With r2SCAN meta-GGA, we obtain for ordered Sb2Se0.75S2.25 (Pm, no. 6) a hole effective mass (harmonic mean over directions) of 0.848 m0.

Calculations on a two-dimensional crystal of WSSe (P-3m1, no. 164) (1L) with DFT (PBEsol) yield a hole effective mass (harmonic mean over directions) of 0.449 m0.

With DFT-LDA, we obtain for a two-dimensional crystal of BiSc3S2Se2Te2 (remark: doubtful) a hole effective mass (harmonic mean over directions) of 0.260 m0.

With r2SCAN meta-GGA, we obtain for GaAlIn4P2As4 (P1, no. 1) a hole effective mass (harmonic mean over directions) of 0.135 m0 and a mixing enthalpy with respect to Cm In2GaPAs2 and Cm In2AlPAs2 of 0.427 meV per atom.